{"formula": "Ruddlesden–Popper Hf2Ba3S7", "sg": "I4/mmm", "case": "shear strain of +1.2% between the [110] and [001] directions", "xc": "HSE06", "theoretical band-gap energy [eV]": 1.47}
{"formula": "trigonal GaInP2", "sg": "P3m1", "case": "-1.5% biaxial strain parallel to (0001)", "xc": "PBEsol", "theoretical band-gap energy [eV]": 0.60, "experiment": "unstrained Ga0.5In0.5P (alloy, F-43m): band gap 1.9 eV (298 K, direct, random alloy (disordered Ga/In))"}
{"formula": "Pd3Au2Ga2", "sg": "C2/m", "case": "-2% uniaxial strain along [001]", "xc": "PBEsol", "theoretical band-gap energy [eV]": 0.00}
{"formula": "PbHfSiO5", "sg": "C2/c", "case": "+1.5% biaxial strain in the (100) plane", "xc": "HSE06", "theoretical band-gap energy [eV]": 4.71}